cubic ScB₁₂(110) with an orthorhombic W₂C(010) overlayer, fit 2 was studied in r2SCAN+rVV10, where its interface separation energy equals 4.63 J m-2, its closest atomic contact across the interface equals 1.60 Å and its contact potential V_c equals -0.758 eV.
cubic TiPtGe(110) with a cubic IrP₃(110) overlayer was studied in r2SCAN+rVV10, where its interface separation energy equals 2.98 J m-2, its closest atomic contact across the interface equals 2.34 Å and its interface dipole potential step ΔV equals 0.317 eV.
Within r2SCAN+rVV10, rhombohedral Ba₃P₂O₈(0001) with a cubic NaCl(100) overlayer is found to have an interface separation energy of 0.275 J m-2, a closest atomic contact across the interface of 2.57 Å and an interface dipole potential step ΔV of 1.16 eV.
cubic RbCl(100) with an orthorhombic RuSb₂(101) overlayer was studied in r2SCAN+rVV10, where its interface separation energy equals 0.344 J m-2, its closest atomic contact across the interface equals 3.17 Å and its interface dipole potential step ΔV equals 1.34 eV.
Within r2SCAN+rVV10, tetragonal Mo₂B(211) with a tetragonal Sn(110) overlayer, fit 2 is found to have an interface separation energy of 2.67 J m-2, a closest atomic contact across the interface of 2.36 Å and a contact potential V_c of -0.273 eV.
the interface between Os(0001) and rock salt-type HfN(001) was studied in r2SCAN+rVV10, where its work of interfacial separation per unit area equals 4.05 J m-2, its work of adhesion (capped at twice the metal surface energy) equals 4.05 J m-2, its wetting angle equals 83.6 degrees and its interface spacing equals 2.48 Å.
orthorhombic In₄Te₃(010) with a rhombohedral KSmS₂(101̄4) overlayer was studied in r2SCAN+rVV10, where its interface separation energy equals 0.283 J m-2, its closest atomic contact across the interface equals 2.84 Å and its interface dipole potential step ΔV equals -1.06 eV.
Within r2SCAN+rVV10, cubic BaO(100) with a cubic NaCl(100) overlayer is found to have an interface separation energy of 0.564 J m-2, a closest atomic contact across the interface of 2.79 Å and an interface dipole potential step ΔV of 1.41 eV.
Within r2SCAN+rVV10, F-43m NbRuSb(100) on F-43m InP(100), fit 2 is found to have an interface separation energy of 2.33 J m-2, a closest atomic contact across the interface of 2.34 Å and an interface dipole potential step ΔV of -0.307 eV.
tetragonal Nb₅Si₃(101) with a cubic Pt(111) overlayer was studied in r2SCAN+rVV10, where its interface separation energy equals 5.10 J m-2, its closest atomic contact across the interface equals 2.44 Å and its contact potential V_c equals 1.80 eV.
Within r2SCAN+rVV10, rhombohedral BaSiF₆(101̄0) with an orthorhombic InOF(011) overlayer is found to have an interface separation energy of 0.650 J m-2, a closest atomic contact across the interface of 2.19 Å and an interface dipole potential step ΔV of -0.222 eV.
Within r2SCAN+rVV10, hexagonal MoTe₂(0001) with a cubic BeS(111)B overlayer is found to have an interface separation energy of 0.447 J m-2, a closest atomic contact across the interface of 2.52 Å and an interface dipole potential step ΔV of 0.874 eV.
Within r2SCAN+rVV10, cubic GaAs(110) with a trigonal Si₃N₄(101̄0) overlayer is found to have an interface separation energy of 1.28 J m-2, a closest atomic contact across the interface of 1.98 Å and an interface dipole potential step ΔV of -0.184 eV.
P63/mmc Ru(10-10) on Pm-3m BaNbO3(100) was studied in r2SCAN+rVV10, where its interface separation energy equals 3.03 J m-2, its closest atomic contact across the interface equals 2.13 Å and its contact potential V_c equals 2.31 eV.
cubic HfO₂(111) with a cubic NaF(100) overlayer was studied in r2SCAN+rVV10, where its interface separation energy equals 0.642 J m-2, its closest atomic contact across the interface equals 2.11 Å and its interface dipole potential step ΔV equals -2.00 eV.
cubic MgO(100) with a cubic PrN(100) overlayer was studied in r2SCAN+rVV10, where its interface separation energy equals 0.574 J m-2, its closest atomic contact across the interface equals 2.58 Å and its interface dipole potential step ΔV equals 0.188 eV.